RbScTe2 in R-3m, No. 166 / AMSET without the carriers' screening of phonons (r2SCAN's bands fitted to HSE06's, with spin-orbit coupling) / relative contribution of polar optical phonons to electron scattering in the pure crystal at 600 K 98 %